We ran HSE06 on AlGa2InO6 (space group No. 146) (remark: doubtful: it includes the strain energy of another functional's geometry) and found that its excess enthalpy over a mechanical mixture of R3c InGaO3 and R3c AlGaO3 is 21.72 meV per atom.